Calculated properties

AuAg3In2 [P-6m2] by PBEsol → average volume per atom 18.5 Å^3/atom
orthorhombic Mg3S2Se [Immm] by PBEsol (remark: doubtful) → orientationally averaged effective hole mass (harmonic average) 0.691 m₀
Sn2GeSiO8 [P3] by PBEsol → average volume per atom 19.8 Å^3/atom
tetragonal Pb2ScNbO6 [P4/mmm] by MACE-MPA-0+D3(BJ) (machine-learned potential) → E_f -2.42 eV atom⁻¹